amorphous Al2O3 with 7.2 OH per nm², reaction O-H* + MoO2Cl2 → O-MoO2Cl* + HCl at a full inhibitor layer of ethanethiol (bound by EtSH + OH* → C2H5S* + H2O; 4.5 per nm²), 1.11 nm² cell by rev-vdW-DF2//r2SCAN+rVV10 (remark: not checked against measurements; one patch of a glass that a learned potential made; the slab has a lower form) => ΔE, separated reactants → adsorbed products -0.10 eV